Simulation summary

With GFN1-xTB (tight binding), we obtain for Ag2IBr in Amm2 a volume of 28.5 Å³/atom.
With MACE-MPA-0 (machine-learned potential), we obtain for pyrochlore Lu2Zr2O7 in Fd-3m a volume of 13.0 Å³/atom.